First-principles data

In$_3$Ga$_2$P$_3$As$_2$ (space group Imm2, No. 44) | HSE06 hybrid DFT (remark: doubtful: it includes the strain energy of another functional's geometry) | formation enthalpy -0.38 eV per atom
HP3-SiS$_2$, strained +2.25% in shear between [110] and [001] | r2SCAN meta-GGA | lowest Γ-point phonon frequency excluding acoustic modes (imaginary reported as negative) 124.1 cm⁻¹ | average ε$_∞$ 4.850 | polarization-averaged long-wavelength refractive index 2.202
CdZnS$_2$ (space group Pmn2$_1$, No. 31) | HSE03 | computed bandgap 2.39 eV
La$_3$BiSe$_3$ (space group C2/m, No. 12) | r²SCAN+D3(BJ)-ATM | electron effective mass m* 0.47 m_0